DFT results

Task: estimate the hybrid DFT (HSE06) result for the RhAg2F8(100) surface (No. 12) (9.6 Å film) (remark: doubtful).
Answer: electron work function 7.71 eV

Q: What does WC give for the NbPd4(100) surface (No. 87) (12.5 Å film)?
A: The electron work function is 4.27 eV.

Q: What does MS0 give for the V2MoCr(110) surface (No. 225) (12.6 Å film)?
A: The electron work function is 4.68 eV.

Q: What does r2SCAN+SOC give for the (0001) surface of PtCu3 (P63/mmc) (4.2 Å film)?
A: The electron work function is 5.08 eV.

Task: estimate the mBEEF result for the Ru3PtAl4(11-20) surface (No. 166) (10.5 Å film).
Answer: electron work function 4.86 eV

Task: estimate the TASK result for the (111) surface of L12 ZrAl3 (Pm-3m) (7.1 Å film).
Answer: electron work function 4.36 eV
In the lab, ZrAl3 (phase not stated) shows a work function of 3.31 eV (1400 K, approximate).

Task: estimate the HISS result for the Nb5W4Mo(101) surface (No. 123) (6.3 Å film).
Answer: electron work function 3.87 eV

Task: estimate the hybrid DFT (HSE06) result for a film with its surfaces parallel to the (001) planes of Zn3In (about 8 Å thick, with Cd for the outermost In).
Answer: electron work function 4.20 eV